Calculations on F⁻ formation from gas-phase ReOF<sub>5</sub>⁻ by neutral loss of ReOF<sub>4</sub> with ωB97M-V//ωB97X-D3(BJ) (remark: not checked against measurements) yield a reaction energy for dissociation at 0 K of 3.93 eV.
Calculations on the gas-phase dissociation Co(MeCp)⁺ → Co + MeCp⁺ with ωB97M-V//ωB97X-D3(BJ) (remark: not checked against measurements; unsure, as CCSD(T) disagrees; a ground state's spin is unsure) yield a reaction energy for dissociation at 0 K of 4.37 eV.
With ωB97M-V//ωB97X-D3(BJ), we obtain for the gas-phase dissociation SiMe2(NHtBu)⁻ → SiMe2⁻ + NHtBu (remark: not checked against measurements) a reaction energy for dissociation at 0 K of 3.67 eV.
Calculations on the gas-phase dissociation Ag(dmae)⁻ (rearranged) → Ag⁻ + dmae (dmae: 2-dimethylaminoethoxo) with ωB97M-V//ωB97X-D3(BJ) (remark: not checked against measurements) yield a reaction energy for dissociation at 0 K of 2.00 eV.